Calculated properties

When rhombohedral ordered ZnGa1.5Al0.5O4 (R-3m) ((0001) plane strained biaxially by -1.5%) is calculated with PBEsol (remark: without LO-TO splitting), the ω_max(Γ) is 718 cm-1. We ran PET-OMat-S (machine-learned potential) on tetragonal HfAu (P4/nmm) and found that its formation energy is -0.6 eV atom⁻¹. We ran HSE06 on tetragonal IrNiSn4 (P4/mmm) and found that its DOS near EF (about ±0.2 eV) is 0.260 states/eV per atom, its GH is 37.18 GPa, its polycrystalline Young's modulus (Hill) is 100.5 GPa, its elastic stiffness coefficient c11 is 154.9 GPa, its elastic stiffness coefficient c12 is 103.5 GPa and its elastic stiffness coefficient c13 is 79.45 GPa. When monoclinic ordered LiGe2Sb2.5As0.5 (Cm) is calculated with r²SCAN-L, the DOS near EF (about ±0.4 eV) is 0.123 states/eV per atom. We ran PBEsol on orthorhombic KAg2Cl3 (Immm) (remark: without LO-TO splitting) and found that its ω_max(Γ) is 237 cm-1. We ran LDA on hexagonal YScCS (P-6m2) and found that its calculated electronic band gap is 0.0 eV. We ran rVV10 on rhombohedral GeSb2Te4 (R3m) (under uniaxial strain of +3% in the [11-20] direction) and found that its lowest optical-branch frequency at the BZ center (negative for an imaginary mode) is 30.25 cm-1. We ran PBEsol on RbHS (P21/m) (+0.75% biaxial strain in the (010) plane) and found that its static dielectric constant is 7. We ran AK13 on cubic Ba2GaSbO6 (Fm-3m) (remark: doubtful) and found that its harmonic average of the effective mass of holes over crystal directions is 1.228 m_0. We ran r²SCAN+SOC on Al4Se3STe2 (C2) and found that its calculated electronic band gap is 1.3 eV. We ran HSE06 on CsKAuAs (Ama2) and found that its mass per unit volume is 5.354 g/cm3, its average nearest-neighbor distance is 3.025 Å, its cell parameter a is 6.674 Å, its unit cell dimension b is 7.772 Å, its cell length c is 10.62 Å and its average of the 15 shortest interatomic distances from the Cs site is 3.914 Å. When monoclinic Ag2Cu3Al2 (C2/m) (under uniaxial strain of -2% in the [001] direction) is calculated with PET-MAD-S 1.6 (machine-learned potential), the E_strain is 0.969 meV per atom and the axial stress under uniaxial loading (tensile positive) is -1.089 GPa.